| Crystal | Case | Functional | Remark | Thermochemical threshold energy at 0 K [eV] |
|---|---|---|---|---|
| gas-phase reaction e + BBr$_2$I → BBrI + Br⁺ + 2e | - | B2GP-PLYP-D3(BJ)//ωB97X-D3(BJ) | not checked against measurements | 15.83 |
| formation of the SbCl⁺/O⁻ ion pair in electron collisions with free SbOCl molecules | - | ωB97M-V//ωB97X-D3(BJ) | not checked against measurements | 11.22 |
| the gas-phase ion-pair formation e⁻ + nPrCHO → CH3CH2CH2CO⁺ + H⁻ + e⁻ | parent molecule: butanal | PBE0-D3(BJ)//ωB97X-D3(BJ) | not checked against measurements | 9.76 |
| gas-phase dissociative electron attachment e⁻ + ZnEt(iPr) → ZnEt + iPr⁻ | - | B2GP-PLYP-D3(BJ)//ωB97X-D3(BJ) | not checked against measurements | 2.89 |
| the gas-phase dissociative electron attachment e⁻ + VOF2 → VOF + F⁻ | - | r2SCAN-D4//ωB97X-D3(BJ) | not checked against measurements | 2.76 |
| gas-phase dissociative electron attachment e⁻ + IrCp(NCMe) → Ir(NCMe)⁻ (as loosely held pieces) + Cp | NCMe: acetonitrile | ωB97M-V//ωB97X-D3(BJ) | not checked against measurements | 2.66 |
| formation of the RhO$_2$⁺/O⁻ ion pair in electron collisions with free RhO$_3$ molecules | - | B2GP-PLYP-D3(BJ)//ωB97X-D3(BJ) | not checked against measurements | 11.69 |
| gas-phase dissociative ionization e⁻ + Zn(iBu) → Zn⁺ + iBu + 2 e⁻ | - | PBE0-D3(BJ)//ωB97X-D3(BJ) | not checked against measurements | 9.86 |